Computed values

wurtzite ZnO, Ag_Zn–Na_Zn complex, charge 0, spin 1, about Cs symmetry, nucleus: Zn with 4 O at 1.95 to 2.02 Å, 3.25 Å from the atom with the most spin, mean of 2 alike by r2SCAN on HSE06 geometries -> quadrupole coupling constant of ⁶⁷Zn 10.9 MHz, atomic spin population (Voronoi partitioning) 0.007 electrons
wurtzite AlN, Zn_Al–Vac_Al complex, charge 0, spin 1, about Cs symmetry, nucleus: Zn with 4 N at 1.98 to 2.04 Å, part of the defect, 3.16 Å from the atom with the most spin by hybrid DFT (HSE06) (remark: the ground state is unsure; may be spin-contaminated) -> quadrupole coupling constant of ⁶⁷Zn 11.7 MHz, quadrupolar asymmetry parameter ηQ 0.28, atomic spin population (Voronoi partitioning) -0.010 electrons, Ns↑ − Ns↓ in the atom's PAW sphere 0.005 electrons, site-projected net spin of p character (PAW sphere) 0.005 electrons, d-orbital spin population in the atom's PAW sphere -0.021 electrons
beta-Ga2O3 in C2/m, N on O's site next to Zn on Ga's site, charge +2, spin 1, on the Ga site with 4 O at a mean 1.84 Å and the O site with 3 Ga at a mean 1.91 Å, about C1 symmetry, nucleus: Zn with 3 O at 1.85 to 1.91 Å and 1 N at 2.20 Å, part of the defect, 2.2 Å from the atom with the most spin by r2SCAN on HSE06 geometries (remark: the ground state is unsure) -> quadrupole coupling constant of ⁶⁷Zn 53.2 MHz, atomic spin population (Voronoi partitioning) 0.047 electrons